Calculated properties

compound  system  method  remark  result
the gas-phase dissociative electron attachment e⁻ + AlH(NEt2) → Al(NEt2) + H⁻  -  ωB97M-V//ωB97X-D3(BJ)  not checked against measurements  thermochemical threshold at 0 K 0.86 eV
m-HfO2  cobalt atom occupying a hafnium lattice site (CoHf)  r2SCAN with HSE06 band edges  such peaks were too low in GaN; this method missed its lab check on levels  peak emission energy Eem for electron capture at charge -1 (if radiative) 2.44 eV